amorphous SiO2 with 4.1 OH per nm², band of the Si-O stretch of OH bonded to Si (mixed with the bend of OH bonded to Si; the highest in wavenumber of 3 such; one mode per cell) at the reacting site after the step O-H* + HfCl4 → O-HfCl3* + HCl, 1.5 nm² cell; DFT (PBEsol) (remark: not checked against measurements; one small patch, and a learned potential made the glass; the product may have lower forms); integrated IR absorption intensity per cell, polarised along the surface normal 32 km/mol